DFT results

formula  space group  method  remark  result  measured
OsTiP  #189  r2SCAN+rVV10  -  theoretical density 10.84 g/cm³; decomposition energy (negative if stable) 18 meV atom⁻¹; cohesive energy of the solid 6.61 eV per atom; DOS at the Fermi level 0.80 per eV per atom  -
KBF4  I41/a  r2SCAN0  -  formation energy -3.33 eV per atom  KBF4 (Pnma): formation enthalpy = -1881.5 kJ/mol, or -3.2501 eV/atom (298 K)
Hg1201  #123  HSE06 hybrid DFT  -  formation energy -1.68 eV per atom  -
pentatungsten trisilicide  #140  r2SCAN meta-GGA  -  theoretical density 14.58 g/cm³; decomposition energy (negative if stable) 20 meV atom⁻¹; cohesive energy of the solid 6.89 eV per atom; DOS at the Fermi level 0.46 per eV per atom  density = 14.4 g/cm³ (298 K)
vanadium(III) bromide  #70  r2SCAN+U+rVV10  -  magnetic polarization J 0.00 T  -
RhLiK2Cl6  #164  r2SCAN+rVV10  -  volume 23.6 A^3/atom  -
Ag3TaBa2P4  #134  r2SCAN meta-GGA  -  formation energy -0.76 eV per atom  -
TaBP  #62  DFT (PBE)  -  volume 13.0 A^3/atom  -
RbSiBO4  #216  DFT (PBE)  -  volume 13.2 A^3/atom  -
ZrZnLa2O6  #14  r2SCAN meta-GGA  -  volume 13.4 A^3/atom  -
NiLi5Sb2  #187  r2SCAN meta-GGA  the magnetic order is undecided  magnetic moment 0.05 μ_B/atom  -
Fe17Ti3  #140  r2SCAN meta-GGA  -  volume 13.2 A^3/atom  -
AlCa2SbN4  #82  HSE06 hybrid DFT  -  theoretical min. direct gap 3.40 eV  -
Fe2CuLiF8  #2  r2SCAN+U  -  formation energy -2.50 eV per atom  -
SnCoLi2S4  #7  DFT (PBE)  -  maximum local moment m_max 2.16 μ_B; magnetic polarization J 0.00 T; magnetic energy difference ΔE = E_other − EFM (lowest-energy other order) -3 meV per magnetic atom  -
β-lithium iron(III) oxide  -  r2SCAN+U  -  formation energy -1.94 eV per atom  LiFeO2 (cubic, Fm-3m): formation enthalpy = -769 kJ/mol, or -1.993 eV/atom (298 K)
double perovskite MoCaBa2O6  -  r2SCANh  -  formation energy -2.94 eV per atom  -
CsPaS3  Pm-3m  r2SCAN+rVV10  -  theoretical density 5.23 g/cm³; decomposition energy (negative if stable) -66 meV atom⁻¹; cohesive energy of the solid 5.22 eV per atom  -
Nd2(OH)6·3H2O  #31  r2SCAN+rVV10  -  volume 8.9 A^3/atom  -
Zr2Co3Sn2  P-4m2  r2SCAN meta-GGA  -  theoretical density 8.32 g/cm³; decomposition energy (negative if stable) 23 meV atom⁻¹; cohesive energy of the solid 4.98 eV per atom; DOS at the Fermi level 0.47 per eV per atom  -
beryllium carbonate  #152  an optimally tuned hybrid  -  theoretical band gap 10.31 eV  -
Sc3YS6  #12  r2SCAN meta-GGA  -  theoretical density 3.04 g/cm³; decomposition energy (negative if stable) -10 meV atom⁻¹; cohesive energy of the solid 5.65 eV per atom  -
ZnCoS2  Pna21  r2SCAN+rVV10  -  formation energy -0.71 eV per atom  -
MnCo3N4  #121  r2SCAN meta-GGA  -  theoretical band gap 0.00 eV  -